Task: estimate the TM result for BaLaNO (space group R3m) (biaxially strained by +0.5% in the (10-10) plane).
Answer: ΔE vs. the undeformed cell 0.203 meV per atom and half-trace of the in-plane stress tensor (compression negative) 0.510 GPa

Task: estimate the GGA-PBEsol result for WGa2 (space group R-3m).
Answer: E_f 0.53 eV/atom

Task: estimate the r²SCAN result for K2TlInCl8 (space group I-4) (P = 2 GPa) (remark: without LO-TO splitting).
Answer: highest phonon wavenumber at q = 0 (without LO–TO splitting) 326 cm-1

Q: What does GGA-PBEsol give for GeZr2O6 (space group Cm)?
A: The mean clamped-ion dielectric constant is 4.722 and the n∞ (orientational average) is 2.173.